PbGe3Si2N8 (R-3m) was studied in PET-OMat-S (machine-learned potential), where its minimum optical phonon frequency ω_min at the Γ point (imaginary modes negative) equals 86.03 cm^-1, its isotropic average of the lattice thermal conductivity tensor at 300 K equals 10.40 W/m·K, its κ_lat ⊥ c at 300 K equals 8.678 W/m·K, its c-axis lattice thermal conductivity at 300 K equals 13.84 W/m·K and its Tr(κL)/3 at 300 K with zero isotopic mass variance equals 10.64 W/m·K.
Within mBEEF, RbInC2O6 (R-3) (remark: doubtful) is found to have an average electron effective mass of 0.91 m_e.
Within r2SCAN+SOC, Zn2HgAsI3 (Pm) is found to have a V/N of 34.7 Å^3/atom.
CaCu2Sn2 (C2/m) was studied in HSE (remark: without LO-TO splitting), where its highest-frequency Γ mode without LO–TO splitting equals 213 cm^-1.
Within HSE06+BSE, B6AsN5 (P31m) is found to have an index of refraction n at a wavelength of 589 nm accounting for electron-hole attraction of 2.362.
GaTa2 (I4/mmm) was studied in r²SCAN, where its E_f equals -0.15 eV per atom.
Within HSE, Sr2AlNbO6 (Fm-3m) (+0.5% biaxial strain in the (110) plane) is found to have a theoretical energy gap of 4.47 eV.
Within r²SCAN, Li2SnO3 (lithium stannate) (C2/c) is found to have an average high-frequency dielectric constant of 3.149 and a directionally averaged long-wavelength refractive index of 1.775.
Within vdW-DF3-opt2, AuInSn (Pmn21) (remark: doubtful: it includes the strain energy of another functional's geometry) is found to have an E_f of -0.14 eV per atom.
Zn3HgS2Se2 (P3m1) was studied in Stillinger-Weber (force field), where its GH equals 27.98 GPa, its E_VRH equals 74.62 GPa, its C11 equals 113.5 GPa, its C12 equals 55.39 GPa, its C13 equals 53.40 GPa and its C33 equals 120.1 GPa.
Within r2SCAN+D4, AgLaBaO4 (I4mm) is found to have a density of electronic states g(E) within roughly 0.2 eV on either side of the Fermi level of 0.250 states/eV per atom.
Within HSE, RuIrCaSi2 (I-4m2) (lattice fixed to that of CaIrRuGe2) is found to have a minimum optical phonon frequency ω_min at the Γ point (imaginary modes negative) of 148.2 cm^-1.
NiSi2 (I4/mcm) was studied in GGA-PBEsol, where its out-of-plane (c-axis) ρλ product equals 16.06 10⁻¹⁶ Ω m².
KNa2As (Fm-3m) (on the lattice of KNa2Sb) was studied in WC (remark: doubtful: the gap is so narrow that the bands may be crossed or inverted), where its theoretical energy gap equals 0.05 eV.
Within r²SCAN, cubic BaZrO3 (Pm-3m) is found to have a low-frequency dielectric constant of 53.8. In experiments on it, the static permittivity is 40 (ceramic, at 7 GHz).
InPt2Sc (I-4m2) was studied in AM05, where its density of electronic states g(E) within roughly 0.2 eV on either side of the Fermi level equals 0.345 states/eV per atom and its mean Fermi velocity ⟨vF⟩ equals 6.228 10⁵ m/s.
Within r²SCAN, Sr2LiNTe (P4/mmm) is found to have a theoretical energy gap of 0.40 eV.
Pt5ZnP (P4/mmm) was studied in HSEsol, where its V/N equals 14.6 Å^3/atom.
ThLi2GeSe4 (P2/m) (lattice fixed to that of Li2ThSnSe4) was studied in HSE, where its theoretical lowest direct band-gap energy E_dir equals 2.277 eV.
Bi2RuFeLa6 (R3m) was studied in MS-B86bl (remark: doubtful), where its E_f equals -0.48 eV per atom.
Al3GaS2Te4 (P1) was studied in GGA-PBEsol, where its average electron effective mass equals 0.34 m_e.
ordered Mg0.5Zn0.5Te (P3m1) was studied in PBEsol+SOC (remark: doubtful: it includes the strain energy of another functional's geometry), where its E_f equals -0.57 eV per atom.
Within r2SCAN-L, face-centered cubic ruthenium is found to have a density of electronic states g(E) within roughly 0.2 eV on either side of the Fermi level of 1.114 states/eV per atom, a mean Fermi velocity ⟨vF⟩ of 6.700 10⁵ m/s and an energy with respect to the hexagonal close-packed structure of 109.9 meV atom⁻¹.
RhV2 (Fd-3m) was studied in r²SCAN, where its density of electronic states g(E) within roughly 0.2 eV on either side of the Fermi level equals 0.516 states/eV per atom.